Computed values

formula & symmetry & functional & remark & formation energy per atom [eV/atom] \\
\hline
IrPtMo$_{5}$Nb & Pmm2 & HSE06 & doubtful: it includes the strain energy of another functional's geometry & -0.14 \\
TiWP2 & P-3m1 & MACE-MPA-0 (machine-learned potential) & - & -0.79 \\
MnGe$_{2}$SeTe$_{2}$ & P3m1 & SCAN+rVV10 & not the ground state & -0.23 \\
KCs$_{3}$H$_{4}$ & Cmmm & r²SCAN & - & -0.25 \\
Ga$_{3}$Ge & Fm$\bar{3}$m & SCAN+rVV10 & - & 0.20 \\
Au$_{3}$Hf$_{2}$Mg & P4/mmm & PBEsol & - & -0.52 \\
Na3LiTe2 & P-4m2 & r²SCAN & - & -1.13 \\
Ti3InSi2 & P4/mmm & rSCAN & doubtful: it includes the strain energy of another functional's geometry & -0.43 \\
Pb$_{4}$MgSe$_{2}$Te$_{3}$ & R3m & PET-OMat-S (machine-learned potential) & - & -0.43 \\
SnAlLiS$_{4}$ & I$\bar{4}$ & HSE06 & - & -0.98 \\
CaLaAuCu & F-43m & PBEsol & - & -0.43 \\
InPtV$_{6}$ & Pm$\bar{3}$ & r2SCAN+D3(BJ) & - & -0.19 \\
CdHg2ZnTe4 & Pmm2 & MACE-MPA-0 (machine-learned potential) & - & -0.33 \\
KS$_{8}$ & I$\bar{4}$m2 & MACE-MPA-0 (machine-learned potential) & - & -0.19 \\
Rb2SICl3Br2 & Fmm2 & r2SCAN+SOC & doubtful: it includes the strain energy of another functional's geometry & -1.07 \\
NbBaNO$_{2}$ & P4mm & PBEsol & - & -2.35 \\